r²SCAN+rVV10 gives Ca-doped polar orthorhombic Hf$_{0.5}$Zr$_{0.5}$O$_2$ (Pca2₁) with Ca on 6.25% of cation sites and charge-compensating vacancies on 3.12% of O sites ((001) film, ε$_{xx}$ = ε$_{yy}$ = 0%, single SQS cell (Hf$_{15}$Zr$_{15}$Ca$_2$O$_{62}$)) an effective number of nearest neighbors of O of 3.4 and a mean bond length at O sites of 2.136 Å. r²SCAN+rVV10 gives Hf$_{0.5}$Zr$_{0.5}$O$_2$ (Pbcn, SG 60) with tin at 6.25% of cation sites (zero pressure, one Hf$_{15}$Zr$_{15}$Sn$_2$O$_{64}$ SQS) an effective number of nearest neighbors of O of 2.9 and a mean bond length at O sites of 2.087 Å.